Simulation summary

LiNaSiH6 in F-43m, V_H^×, 36-atom supercell by r²SCAN -> total spin magnetic moment of the cell 1 μB, highest spin moment of any atom 0.109 μB
germanium nitride in I-43d, V_N^×, 28-atom supercell by revPBE (remark: doubtful) -> total spin magnetic moment of the cell 0.111 μB, highest spin moment of any atom 0.005 μB
rutile SnO2 in P42/mnm, neutral F interstitial, 24-atom cell by GGA-PBEsol -> total spin magnetic moment of the cell 1 μB, highest spin moment of any atom 0.323 μB
bismuth bromide in C2/m, Pb_Bi, 1 in every 8 substituted by PBEsol+D3 -> total spin magnetic moment of the cell 0.997 μB, highest spin moment of any atom 0.146 μB
Ga2Tl2Se3Te in P3m1, Mg_Tl (next to 3 Te and 1 Tl), dopant: Mg, 25% by PBE+D4 (remark: doubtful) -> total spin magnetic moment of the cell 0.227 μB, highest spin moment of any atom 0.077 μB
argutite (germanium dioxide), Ag_Ge, biaxial ε∥ = -2% on (001), doping level 1/8 by PBE+D3 (remark: doubtful) -> total spin magnetic moment of the cell 0.500 μB, highest spin moment of any atom 0.177 μB
Na4SeSO8 in F222, Na_i^×, 28-atom supercell by BLYP -> total spin magnetic moment of the cell 1 μB, highest spin moment of any atom 0.236 μB
c-boron arsenide, As_i^×, 32-atom supercell by LDA -> total spin magnetic moment of the cell 0.926 μB, highest spin moment of any atom 0.221 μB
tetragonal zirconia, Y_Zr, 1 in every 8 substituted by r²SCAN -> total spin magnetic moment of the cell 0.992 μB, highest spin moment of any atom 0.078 μB
2H-molybdenum disulfide, Fe_Mo, 1 in every 8 substituted by PBE+D3(BJ) (remark: doubtful) -> total spin magnetic moment of the cell 2.004 μB
MoWS4 in P-6m2, As_S (next to 3 W), 6.25% As doping, -3% biaxial strain in the (0001) plane by HSEsol (remark: doubtful) -> total spin magnetic moment of the cell 0.500 μB, highest spin moment of any atom 0.095 μB
HfSi2N4 in Pm, V_N^× (site 8 of 8), 28-atom supercell by LDA (remark: doubtful) -> total spin magnetic moment of the cell 0.492 μB, highest spin moment of any atom 0.057 μB
β-cristobalite SiO2 in I-42d, neutral Si vacancy, 24-atom cell by WC -> total spin magnetic moment of the cell 4 μB, highest spin moment of any atom 0.508 μB
cinnabar cadmium telluride, Mn_Cd, dopant: Mn, 8.33% by r²SCAN+rVV10 -> total spin magnetic moment of the cell 5 μB, highest spin moment of any atom 4.356 μB
In2PSb in P3m1, P_In^× (next to 1 P and 3 Sb), 36-atom supercell by vdW-DF-cx (remark: doubtful) -> total spin magnetic moment of the cell 0.245 μB, highest spin moment of any atom 0.055 μB
A-gadolinium oxide, La_Gd, 1 in every 12 substituted by GGA-PBEsol -> total spin magnetic moment of the cell 77 μB, highest spin moment of any atom 6.767 μB
GeCrTe3, Al substituting for Ge in a sheet, 1 in 6 by GGA-PBEsol (remark: doubtful: the moment doesn't fit the electron count, so bands are partly filled on this k-mesh) -> total spin magnetic moment of the cell 18 μB, highest spin moment of any atom 2.790 μB
HfO2 in Pca21, Cu substituting for Hf, 1 in 8 by r²SCAN -> total spin magnetic moment of the cell 1 μB, highest spin moment of any atom 0.399 μB
Mo4S3Se4Te in P3m1, neutral Mo vacancy (site 2 of 4), 48-atom cell by LDA (remark: doubtful: the moment doesn't fit the electron count, so bands are partly filled on this k-mesh) -> total spin magnetic moment of the cell 0.560 μB, highest spin moment of any atom 0.061 μB
Al2YLaO6 in R32, Cd_Al, 1 in every 8 substituted by PBE0 -> total spin magnetic moment of the cell 1 μB
ZrSeS2, V substituting for Zr (next to 4 S and 4 Se) in a sheet, 1 in 8 by r²SCAN -> total spin magnetic moment of the cell 1 μB, highest spin moment of any atom 1.334 μB
TaK2SbO6 in Fm-3m, N_O, 1 in every 24 substituted by r²SCAN+D3(BJ) -> total spin magnetic moment of the cell 1 μB, highest spin moment of any atom 0.592 μB
In3Sc5N8 in Cm, Cd_In (site 1 of 3), 1 in every 6 substituted by TPSS (remark: doubtful) -> total spin magnetic moment of the cell 0.413 μB, highest spin moment of any atom 0.058 μB
hafnium disulfide in I-42d, Al_Hf, dopant: Al, 10% by SCAN -> total spin magnetic moment of the cell 1 μB, highest spin moment of any atom 0.120 μB
carbon in R-3m, V_C^× (site 1 of 2), 36-atom supercell by rev-vdW-DF2 (remark: doubtful: the moment doesn't fit the electron count, so bands are partly filled on this k-mesh) -> total spin magnetic moment of the cell 1.509 μB, highest spin moment of any atom 0.230 μB
ZrMg2O4 in I-42d, N_O, dopant: N, 12.5% by GGA-PBEsol -> total spin magnetic moment of the cell 1 μB, highest spin moment of any atom 0.594 μB
beta-zirconium nitride iodide, V_Zr^×, 24-atom supercell by r²SCAN+D3(BJ) (remark: doubtful) -> total spin magnetic moment of the cell 1.909 μB, highest spin moment of any atom 0.504 μB
ZnMgO2 in P-4m2, Ag_Mg, 1 in every 8 substituted by optB88-vdW -> total spin magnetic moment of the cell 1 μB, highest spin moment of any atom 0.323 μB
Mo2PbCaO8 in I-4, V_Mo^× (site 2 of 2), 24-atom supercell by r²SCAN+rVV10 -> total spin magnetic moment of the cell 2 μB, highest spin moment of any atom 0.799 μB
Zr3Hf3N4O6 in Cm, Hf-site vanadium (site 3 of 3), dopant: V, 16.7% by LDA -> total spin magnetic moment of the cell 1 μB, highest spin moment of any atom 0.962 μB
Zn3Hg2MgS6 in Cm, Cu_Zn (site 3 of 3), 1 in every 6 substituted by r²SCAN (remark: doubtful: the moment doesn't fit the electron count, so bands are partly filled on this k-mesh) -> total spin magnetic moment of the cell 0.778 μB, highest spin moment of any atom 0.288 μB
barium titanate in Amm2, V_Ti^×, +2.4% biaxial strain in the (001) plane, 30-atom supercell by RPBE -> total spin magnetic moment of the cell 4 μB, highest spin moment of any atom 0.389 μB